At the HSEsol+SOC level, a (110)-oriented surface of ScZrRuAg in P4mm (thickness t = 6.7 Å) shows a density of states within about 0.2 eV of the Fermi energy of 0.550 states/eV per atom.
According to HSE, a (110)-oriented surface of LaScPd2 in P4/mmm (thickness t = 4.8 Å) has a density of states within about 0.2 eV of the Fermi energy of 0.574 states/eV per atom.
At the HLE17 level, Ti2V2C3N in R-3m shows a density of states within about 0.2 eV of the Fermi energy of 0.537 states/eV per atom.
At the GGA-PBEsol level, Y2N in R-3m shows a density of states within about 0.2 eV of the Fermi energy of 0.891 states/eV per atom and a ⟨vF⟩ of 2.751 10⁵ m/s.